We ran optB88-vdW on rev-vdW-DF2 geometries on an ordered monolayer of the alkyne C10H18 (R-C≡CH → RCC* + ½ H2, R = octyl) on bare RuAl(110) (remark: not checked against measurements; r2SCAN+rVV10's magnetism here may be an artefact; a small difference, which magnifies errors) and found that its energy change per molecule added on taking the packing density from 3.19 to 3.99 per nm² (negative if energy is released) is -3.8 eV and its energy change per molecule added on taking the packing density from 3.99 to 5.32 per nm² (negative if energy is released) is -2.3 eV.

When an ordered monolayer of the alkyne C14H26 (R-C≡CH → RCC* + ½ H2, R = dodecyl) on bare (111)-oriented rhodium surface is calculated with BEEF-vdW on rev-vdW-DF2 geometries (remark: not checked against measurements; a small difference, which magnifies errors), the energy change per molecule added on taking the packing density from 4.02 to 4.60 per nm² (negative if energy is released) is -2.2 eV and the energy change per molecule added on taking the packing density from 4.60 to 5.36 per nm² (negative if energy is released) is -2.5 eV.

We ran optB88-vdW on rev-vdW-DF2 geometries on an ordered monolayer of the thiol C11H24S (R-SH → RS* + H*, R = undecyl, H* on a surface anion) on bare SnO2(110) in the rutile structure (remark: not checked against measurements; sensitive to the slab's thickness; a small difference, which magnifies errors) and found that its energy change per molecule added on taking the packing density from 2.33 to 3.11 per nm² (negative if energy is released) is -2.7 eV and its energy change per molecule added on taking the packing density from 3.11 to 4.66 per nm² (negative if energy is released) is -1.3 eV.

We ran BEEF-vdW on rev-vdW-DF2 geometries on an ordered monolayer of the phosphonic acid C12H27O3P (R-PO(OH)2 → RPO3H* + ½ H2, R = dodecyl) on bare Pt(111) (remark: not checked against measurements; a small difference, which magnifies errors; at one density or more, includes a rearrangement of the surface) and found that its energy change per molecule added on taking the packing density from 4.28 to 5.00 per nm² (negative if energy is released) is -0.3 eV.

We ran r²SCAN+rVV10 on rev-vdW-DF2 geometries on an ordered monolayer of the carboxylic acid C7H6O2 (R-COOH → RCOO* + H*, R = phenyl, H* on a surface anion) on bare TiO2(110) in the rutile structure (remark: not checked against measurements; sensitive to the slab's thickness; a small difference, which magnifies errors) and found that its energy change per molecule added on taking the packing density from 2.61 to 3.49 per nm² (negative if energy is released) is -1.6 eV.

When an ordered monolayer of the alcohol C18H38O (R-OH → RO* + H*, R = octadecyl, H* on a surface anion) on bare Ga2O3(010) in its β phase is calculated with r²SCAN+rVV10 on rev-vdW-DF2 geometries (remark: not checked against measurements; the uncoated surface has a lower, rebuilt form; a small difference, which magnifies errors; at one density or more, includes a rearrangement of the surface), the energy change per molecule added on taking the packing density from 1.46 to 2.91 per nm² (negative if energy is released) is -3.1 eV.

When an ordered monolayer of the phosphonic acid C12H24F3O3P (R-PO(OH)2 → RPO3H* + H*, R = 12,12,12-trifluorododecyl, H* on a surface anion) on adsorbate-free wurtzite-structure ZnO(10-10) is calculated with optB88-vdW on rev-vdW-DF2 geometries (remark: not checked against measurements; a small difference, which magnifies errors; at one density or more, protons moved, so the layer isn't quite the equation's product), the energy change per molecule added on taking the packing density from 2.39 to 2.98 per nm² (negative if energy is released) is -4.9 eV and the energy change per molecule added on taking the packing density from 2.98 to 3.98 per nm² (negative if energy is released) is -3.6 eV.

When an ordered monolayer of the sulfonic acid C6H6O3S (R-SO3H → RSO3* + ½ H2, R = phenyl) on bare Al(111) is calculated with r²SCAN+rVV10 on rev-vdW-DF2 geometries (remark: not checked against measurements; a thicker slab binds a little more weakly; a small difference, which magnifies errors), the energy change per molecule added on taking the packing density from 3.63 to 4.15 per nm² (negative if energy is released) is -2.5 eV and the energy change per molecule added on taking the packing density from 4.15 to 4.84 per nm² (negative if energy is released) is -2.5 eV.